Simulation summary

rev-vdW-DF2 gives Ni(tmeda) adsorbed on Ni-terminated δ-Ni2Si(100) (axes b < a < c) (tmeda: tetramethylethylenediamine) a shortest adsorbate-to-substrate Ni–Si bond distance of 2.34 Å, a shortest bond from adsorbate Ni to surface Ni of 2.39 Å, a shortest adsorbate-to-substrate N–Ni bond distance of 2.08 Å, a longest C–N bond in the adsorbed species of 1.49 Å, a carbon–carbon bond length in the adsorbate of 1.53 Å and a d(Ni–N) in the adsorbate of 2.04 Å.
rev-vdW-DF2 gives Ni(CH3CH(CH3)NCHCHNC(CH3)CH3)(iPr-dad) adsorbed on Ni/Si-terminated NiSi(111) (iPr-dad: 1,4-diisopropyl-1,4-diazabutadiene) a shortest adsorbate-to-substrate Ni–Si bond distance of 2.21 Å, a shortest bond from adsorbate Ni to surface Ni of 2.74 Å, a shortest adsorbate-to-substrate N–Ni bond distance of 2.06 Å, a shortest adsorbate-to-substrate N–Si bond distance of 1.76 Å, a max. C-C bond length (adsorbate) of 1.53 Å and a longest C–N bond in the adsorbed species of 1.50 Å.